Calculated properties

r2SCAN predicts that interstitial B in α-quartz SiO2 (spin magnetic moments of 1 and 0 μB in charge states 0 and -1, respectively, metastable in charge state 0) (remark: one charge is never the lowest (negative U); one vibration describes it poorly; such values missed their lab check) has a Huang–Rhys factor in charge state 0, starting from the geometry of charge state -1 of 38, a ħΩ (charge 0, 0/-1 configuration coordinate) of 31 meV, a Huang–Rhys factor in charge state -1, starting from the geometry of charge state 0 of 39, a ħΩ (charge -1, 0/-1 configuration coordinate) of 42 meV and an emission linewidth at 0 K for hole capture by the -1 charge state of 0.57 eV.

DD-PBE0 on HSE06 geometries predicts that a defect pair of La substituting for Hf and Si substituting for Hf in monoclinic HfO2 (charge 0, spin 1/2, about C1 symmetry, nucleus: La with 7 O at 2.22 to 2.60 Å, part of the defect, 4.41 Å from the atom with the most spin) (remark: a lower, rearranged state exists) has a net spin within the atom's Voronoi cell of 0.006 electrons.